First-principles data

Compound & Symmetry & Theory & E$_{form}$ [eV per atom] \\
\hline
Sc3CoNiZn & I4/mmm & GGA-PBEsol & -0.41 \\
PdGa$_{2}$ & I4/mcm, tetragonal & r²SCAN+SOC & -0.38 \\